First-principles data

Crystal, Space group, Method, Volume [Å³ per atom]
Co3NiRh2Ti2, Fmmm, DFT-PBEsol, 12.0